DFT results

When BaHgIn<sub>3</sub> [I-4m2] is calculated with HISS, the lowest zone-center optical phonon frequency (negative if imaginary) is 29.75 cm⁻¹. We ran GGA-PBEsol on VWN [Imma] and found that its polycrystalline longitudinal sound velocity is 6.324 km s⁻¹, its polycrystalline shear wave velocity is 3.534 km s⁻¹ and its Debye temperature Θ<sub>D</sub> from the average sound velocity is 525.4 K. We ran N12 on Cd<sub>4</sub>Zn<sub>2</sub>Se<sub>5</sub>Te [P3m1] and found that its ΔH<sub>f</sub> is -0.50 eV atom⁻¹. We ran GFN1-xTB (tight binding) on Ga2Al2As3Bi [Fmm2] and found that its bulk elastic modulus is 50 GPa. When In3Al2P5 [I-4m2] (+2% biaxial strain in the (001) plane) is calculated with GGA-PBEsol, the average volume per atom is 23.7 Å³/atom. When RbAgF<sub>2</sub> [R-3m] is calculated with HSE, the computed E<sub>gap</sub> is 4.26 eV. We ran MACE-MPA-0 (machine-learned potential) on ZrGa<sub>2</sub> [P6/mmm] (+1.5% shear, axes [0001] and [11-20]) (remark: without LO-TO splitting) and found that its highest optical phonon frequency at Γ is 292 cm⁻¹. When CdTiTeO6 [P312] is calculated with DFT-LDA (remark: doubtful), the hole effective mass m<sub>h</sub>* harmonically averaged over directions is 1.463 m₀. When CoCu<sub>2</sub>SiSe<sub>4</sub> [I-42m] is calculated with r2SCAN+rVV10 (remark: not the ground state), the ΔH<sub>f</sub> is -0.35 eV atom⁻¹. When MoNb<sub>3</sub>C<sub>2</sub>N<sub>2</sub> [P3m1] is calculated with SevenNet-0 (machine-learned potential), the Voigt–Reuss–Hill shear modulus is 117.6 GPa, the Hill-averaged Young's modulus is 307.6 GPa, the elastic stiffness constant C<sub>11</sub> is 385.7 GPa, the elastic stiffness constant C<sub>12</sub> is 168.0 GPa, the elastic stiffness constant C<sub>13</sub> is 179.4 GPa and the elastic stiffness constant C<sub>33</sub> is 636.4 GPa. When MnAg8 [I4/mmm] is calculated with DFT-LDA (remark: not the ground state), the net magnetic moment μ is 0.48 μB/atom. When YGaCO [R-3m] ([1-100] axis strained uniaxially by -3%) is calculated with GGA-PBEsol, the average volume per atom is 13.2 Å³/atom.